DFT results

Zn$_2$SnO$_4$ (P$_{4122}$) doped with 3.1×10^21 cm^-3 Mo on Sn sites (25% substitution), neutral dopants in a periodic supercell, undoped r2SCAN lattice parameters, without SOC; HSE06 on r2SCAN geometries (remark: not checked against measurements); share of the conduction band edge on Mo: 3.3 %; spin splitting of the conduction band edge (minority minus majority): 0.032 eV